First-principles data

* intermetallic Rh₇Al (space group Fm3̄m, No. 225): r2SCAN meta-GGA electronic density of states near the Fermi level (within about 0.4 eV) 0.937 states/eV per atom
* intermetallic YRuAl₁₁ (space group P1̄, No. 2): HISS electronic density of states near the Fermi level (within about 0.4 eV) 0.329 states/eV per atom
* titanium manganese cobalt arsenide Ti₂MnCo₆As₆ (space group R3̄, No. 148): DFT (PBEsol) formation energy from the elements -0.36 eV atom⁻¹
* W2TiMoTe8 (space group P1), Bi substituting for Mo, 1 in 4: rev-vdW-DF2 electronic density of states near the Fermi level (within about 0.4 eV) 0.453 states/eV per atom